Computed values

When SrCa2Ag4 in Immm is calculated with DFT-r2SCAN, the single-crystal elastic constant C11 is 44.9 GPa, the single-crystal elastic constant C12 is 31.2 GPa, the single-crystal elastic constant C13 is 27.0 GPa, the single-crystal elastic constant C22 is 65.2 GPa, the single-crystal elastic constant C23 is 38.7 GPa and the single-crystal elastic constant C33 is 70.6 GPa.
When ZrV$_6$Sn$_6$ in P6/mmm is calculated with DFT-r2SCAN, the single-crystal elastic constant C11 is 225 GPa, the single-crystal elastic constant C12 is 52.9 GPa, the single-crystal elastic constant C13 is 47.5 GPa, the single-crystal elastic constant C33 is 255 GPa and the single-crystal elastic constant C44 is 81.1 GPa.
We ran r2SCAN+rVV10 on HoBi in Fm-3m and found that its single-crystal elastic constant C11 is 155 GPa, its single-crystal elastic constant C12 is 16.9 GPa and its single-crystal elastic constant C44 is 26.6 GPa.
We ran DFT-r2SCAN on AuZnAl in Fddd and found that its single-crystal elastic constant C44 is 16.1 GPa, its single-crystal elastic constant C55 is 20.9 GPa and its single-crystal elastic constant C66 is 12.2 GPa.
When YRuPdGe$_2$ in I$\bar{4}$m2 is calculated with DFT-r2SCAN, the single-crystal elastic constant C11 is 214 GPa, the single-crystal elastic constant C12 is 109 GPa, the single-crystal elastic constant C13 is 97.5 GPa, the single-crystal elastic constant C33 is 219 GPa, the single-crystal elastic constant C44 is 68.1 GPa and the single-crystal elastic constant C66 is 96.5 GPa.
When Ca2TaN3 in Cmc21 is calculated with DFT-r2SCAN, the single-crystal elastic constant C11 is 172 GPa, the single-crystal elastic constant C12 is 99.6 GPa, the single-crystal elastic constant C13 is 68.0 GPa, the single-crystal elastic constant C22 is 178 GPa, the single-crystal elastic constant C23 is 81.9 GPa and the single-crystal elastic constant C33 is 90.1 GPa.
When CaLaPTe in R3m is calculated with r2SCAN+rVV10, the single-crystal elastic constant C11 is 102 GPa, the single-crystal elastic constant C12 is 30.4 GPa, the single-crystal elastic constant C13 is 36.6 GPa, the single-crystal elastic constant C33 is 87.5 GPa, the single-crystal elastic constant C44 is 41.1 GPa and the single-crystal elastic constant C14 is 11.2 GPa.
We ran DFT-r2SCAN on ScCoRuSi in F$\bar{4}$3m and found that its single-crystal elastic constant C11 is 383 GPa, its single-crystal elastic constant C12 is 116 GPa and its single-crystal elastic constant C44 is 98.7 GPa.
When SrAgP in P63/mmc is calculated with DFT-r2SCAN, the single-crystal elastic constant C11 is 143 GPa, the single-crystal elastic constant C12 is 48.4 GPa, the single-crystal elastic constant C13 is 28.9 GPa, the single-crystal elastic constant C33 is 83.5 GPa and the single-crystal elastic constant C44 is 33.7 GPa.
We ran DFT-r2SCAN on Na$_3$BP$_2$ in P2$_1$/c and found that its single-crystal elastic constant C11 is 39.1 GPa, its single-crystal elastic constant C12 is 25.5 GPa, its single-crystal elastic constant C13 is 18.2 GPa, its single-crystal elastic constant C22 is 36.5 GPa, its single-crystal elastic constant C23 is 13.6 GPa and its single-crystal elastic constant C33 is 46.5 GPa.
We ran r2SCAN+U on Ca$_2$YMoO$_6$ in P2$_1$/c and found that its single-crystal elastic constant C46 is -4.0 GPa.
We ran DFT-r2SCAN on K6CuSi2O8 in P-1 and found that its single-crystal elastic constant C45 is -4.0 GPa, its single-crystal elastic constant C46 is -4.2 GPa and its single-crystal elastic constant C56 is -2.4 GPa.
When SrTiPd$_2$ in P4/mmm is calculated with DFT-r2SCAN, the single-crystal elastic constant C11 is 125 GPa, the single-crystal elastic constant C12 is 71.8 GPa, the single-crystal elastic constant C13 is 57.1 GPa, the single-crystal elastic constant C33 is 146 GPa, the single-crystal elastic constant C44 is 27.8 GPa and the single-crystal elastic constant C66 is 36.1 GPa.
When Y$_4$As$_2$PS in P2/m is calculated with DFT-r2SCAN, the single-crystal elastic constant C44 is 74.2 GPa, the single-crystal elastic constant C55 is 74.8 GPa, the single-crystal elastic constant C66 is 61.6 GPa, the single-crystal elastic constant C15 is -20.3 GPa, the single-crystal elastic constant C25 is 18.8 GPa and the single-crystal elastic constant C35 is -0.2 GPa.
We ran DFT-r2SCAN on PdPtBi2 in P-3m1 and found that its single-crystal elastic constant C11 is 136 GPa, its single-crystal elastic constant C12 is 93.6 GPa, its single-crystal elastic constant C13 is 87.7 GPa, its single-crystal elastic constant C33 is 155 GPa, its single-crystal elastic constant C44 is 35.1 GPa and its single-crystal elastic constant C14 is -0.3 GPa.
We ran r2SCAN+rVV10 on Ag$_2$AuS$_2$ in I4/mmm and found that its single-crystal elastic constant C11 is 122 GPa, its single-crystal elastic constant C12 is 92.1 GPa, its single-crystal elastic constant C13 is 22.6 GPa, its single-crystal elastic constant C33 is 85.9 GPa, its single-crystal elastic constant C44 is 2.6 GPa and its single-crystal elastic constant C66 is 40.0 GPa.
When CuC$_4$ONH$_7$Cl in C2/m is calculated with r2SCAN+rVV10, the single-crystal elastic constant C44 is 3.7 GPa, the single-crystal elastic constant C55 is 11.4 GPa, the single-crystal elastic constant C66 is 5.1 GPa, the single-crystal elastic constant C15 is -3.9 GPa, the single-crystal elastic constant C25 is 3.0 GPa and the single-crystal elastic constant C35 is -0.7 GPa.
When Sc$_3$Mg$_4$Ag in P4/mmm is calculated with DFT-r2SCAN, the single-crystal elastic constant C11 is 73.7 GPa, the single-crystal elastic constant C12 is 43.3 GPa, the single-crystal elastic constant C13 is 47.5 GPa, the single-crystal elastic constant C33 is 64.3 GPa, the single-crystal elastic constant C44 is 50.9 GPa and the single-crystal elastic constant C66 is 57.5 GPa.
We ran DFT-r2SCAN on ZnAl$_2$Se$_4$ in I$\bar{4}$ and found that its single-crystal elastic constant C11 is 66.1 GPa, its single-crystal elastic constant C12 is 31.0 GPa, its single-crystal elastic constant C13 is 35.2 GPa, its single-crystal elastic constant C33 is 70.3 GPa, its single-crystal elastic constant C44 is 38.9 GPa and its single-crystal elastic constant C66 is 37.4 GPa.
When K$_2$MgCr$_2$O$_8$·2H$_2$O in P$\bar{1}$ is calculated with DFT-r2SCAN, the single-crystal elastic constant C44 is 16.4 GPa, the single-crystal elastic constant C55 is 14.7 GPa, the single-crystal elastic constant C66 is 22.5 GPa, the single-crystal elastic constant C14 is 6.1 GPa, the single-crystal elastic constant C15 is 1.1 GPa and the single-crystal elastic constant C16 is -7.8 GPa.
When Zr$_2$Pd$_2$CuAuIn$_2$ in P$\bar{4}$m2 is calculated with DFT-r2SCAN, the single-crystal elastic constant C11 is 211 GPa, the single-crystal elastic constant C12 is 80.0 GPa, the single-crystal elastic constant C13 is 135 GPa, the single-crystal elastic constant C33 is 159 GPa, the single-crystal elastic constant C44 is 70.2 GPa and the single-crystal elastic constant C66 is 15.5 GPa.
We ran DFT-r2SCAN on Mg$_3$Ir$_2$In$_2$ in R$\bar{3}$m and found that its single-crystal elastic constant C11 is 183 GPa, its single-crystal elastic constant C12 is 127 GPa, its single-crystal elastic constant C13 is 50.7 GPa, its single-crystal elastic constant C33 is 134 GPa, its single-crystal elastic constant C44 is 19.8 GPa and its single-crystal elastic constant C14 is -6.8 GPa.
We ran DFT-r2SCAN on MgPt8 in I4/mmm and found that its single-crystal elastic constant C11 is 375 GPa, its single-crystal elastic constant C12 is 155 GPa, its single-crystal elastic constant C13 is 201 GPa, its single-crystal elastic constant C33 is 327 GPa, its single-crystal elastic constant C44 is 107 GPa and its single-crystal elastic constant C66 is 66.6 GPa.
We ran DFT-r2SCAN on Sr$_2$Pt$_2$Sn in C2/c and found that its single-crystal elastic constant C46 is 1.0 GPa.